{"formula": "rhombohedral MgNi4O8", "sg": "R-3m", "xc": "r²SCAN+U", "volume expansion upon Li insertion [%]": 0.7, "mean lithium intercalation potential [V]": 3.95, "energy above competing phases after full Li insertion [meV/atom]": 29, "number of Li atoms inserted per formula unit": 1, "average binding energy of interstitial Li [eV]": 3.95}
{"formula": "triclinic AsNiO3", "sg": "P1", "xc": "r²SCAN+U", "volume expansion upon Li insertion [%]": 18.1, "mean lithium intercalation potential [V]": 1.98, "energy above competing phases after full Li insertion [meV/atom]": 140, "average binding energy of interstitial Li [eV]": 1.98}
{"formula": "monoclinic BaO8V3", "sg": "P21/m", "xc": "r²SCAN+U", "volume expansion upon Li insertion [%]": 1.4, "mean lithium intercalation potential [V]": 2.19, "energy above competing phases after full Li insertion [meV/atom]": 58, "number of Li atoms inserted per formula unit": 1, "average binding energy of interstitial Li [eV]": 2.19}